DFT results

Formula  Symmetry  Case  Functional  Remark  Result
zinc silicate-II  -  -  r²SCAN+rVV10  -  electron effective mass for density of states calculations 0.35 mₑ; valence-band DOS effective mass 14.90 mₑ; minimum CB to CB+1 separation ΔE_min around the CBM 3.82 eV; minimum directional electron effective mass 0.35 mₑ; largest principal value of the conduction-band effective mass tensor 0.38 mₑ; splitting between the spin-up and spin-down conduction band minima 0.00 eV
Ni5MnO6  C2/m  -  r²SCAN+U  -  bulk modulus 202 GPa
hexagonal Sc2Zr3Pb2B8  P-6m2  -  r2SCAN  -  magnetization M 0.00 μ_B/atom
Ir2Mo4N3  P63/mmc  -  r2SCAN  -  formation energy -0.40 eV/atom
Ca3MgSnTe5  R3m  -  r2SCAN  -  magnetization M 0.00 μ_B/atom
monoclinic TaNCl2  C2/m  -  HSE06  -  computed Eg (direct) 3.42 eV; computed SOC-corrected band gap 3.21 eV
orthorhombic MgSe2 (101)  Pnnm  -  r2SCAN  -  ionisation energy 5.66 eV
triclinic Zn3PtW4O16  P-1  -  r²SCAN+U  -  bulk modulus 111 GPa
hexagonal Fe9GaGe2  P63/mmc  -  r2SCAN  -  shear modulus 50 GPa; Young's modulus 134 GPa
orthorhombic NaCuHgHfO4  Pbcm  nickel-on-copper substitution  r²SCAN, against HSE06's band edges  -  donor level below the CBM 2.29 eV; energy separation between the deepest defect level and the nearest band edge 1.12 eV; acceptor level above the VBM 2.04 eV; classical barrier for nonradiative carrier capture 0.34 eV; acceptor-related photoluminescence band maximum ħω_max 1.12 eV
orthorhombic CeTh3O8  Pmmm  -  r²SCAN (on a learned potential's structures, which DFT didn't relax again where its forces were small, with any size correction from that potential's own relaxations)  -  Em (Cu_i, lowest-barrier path) 2.17 eV
orthorhombic Co3Pt4Si (010)  Cmmm  -  r2SCAN  on (010), next to Pt  kinetic barrier to dissociative adsorption of H2O gas with the r2SCAN meta-GGA 0.54 eV; H2O dissociation barrier relative to the adsorbed molecule at the r2SCAN level 0.95 eV; H2O dissociation TS energy (r2SCAN) 0.54 eV; r2SCAN dissociative adsorption energy of H2O (adjacent fragments) 0.26 eV